LDA predicts that orthorhombic Au₂Si in Cmcm, orthorhombic (remark: doubtful: it includes the strain energy of another functional's geometry) has an energy per atom referenced to the Fm3̄m structure of 67.30 meV atom⁻¹.
HSE06 predicts that tetragonal Pb₄SSe₂Te in P4̄m2, tetragonal has an average volume per atom of 40.9 Å3/atom.
SCAN gives trigonal Ti₂Re in P3̄m1, trigonal a mean density of states in a window of roughly ±0.2 eV centred on E_F of 0.951 states/eV per atom and an average Fermi velocity of 3.088 10⁵ m/s.
PET-OMat-S (machine-learned potential) predicts that orthorhombic Hf₂MnN in Cmcm, orthorhombic has an average volume per atom of 14.9 Å3/atom.
GFN1-xTB (tight binding) predicts that trigonal SnGe in P3̄m1, trigonal has an average volume per atom of 28.5 Å3/atom.
vdW-DF2 gives MnP-type nickel germanide ((010) biaxial strain, ε = -0.8%) a mean density of states in a window of roughly ±0.2 eV centred on E_F of 0.326 states/eV per atom.
MACE-MPA-0 (machine-learned potential) predicts that trigonal PtNiSi in P3m1, trigonal (remark: without LO-TO splitting) has a highest Γ-point phonon frequency of 350 cm⁻¹.
HSE06 predicts that cesium sodium iron chloride double perovskite (+1.5% [001]/[110] shear strain) has a magnetization M of 0.50 μ_B/atom.
LDA (VWN) gives SrCaLi2P2 in P-3m1 a calculated minimum direct band gap of 1.348 eV.
PET-OMat-S (machine-learned potential) gives weberite-type La₃TaO₇ in Cmcm, orthorhombic (uniaxially strained by -0.5% along [100]) an average volume per atom of 15.2 Å3/atom.
CHGNet 0.3.0 (machine-learned potential) predicts that tetragonal NbVF₆ in I4/mmm, tetragonal (uniaxially strained by +1% along [110]) (remark: doubtful) has a highest Gamma-point phonon wavenumber of the calculated cell of 460.9 cm⁻¹, an elastic strain energy of 0.792 meV atom⁻¹ and a uniaxial normal stress (compression negative) of 1.507 GPa.
HSEsol+SOC gives tetragonal YZrIr₂Al in I4̄m2, tetragonal (uniaxially strained by +1.2% along [001]) a mean density of states in a window of roughly ±0.2 eV centred on E_F of 0.474 states/eV per atom, an elastic strain energy of 1.268 meV atom⁻¹ and a uniaxial normal stress (compression negative) of 1.911 GPa.